Calculated properties

Crystal, Space group, System, Method, Remark, Boron-11 quadrupole coupling constant (QCC) [MHz], Quadrupole asymmetry parameter
boron nitride, #216, "B-on-N antisite defect, charge +1, spin 1/2, about Cs symmetry, nucleus: B with 3 B at 1.60 to 1.73 Å, part of the defect and with the most spin", HSE, "the ground state is unsure; the sign means little, as η is near 1", -5.77, 0.97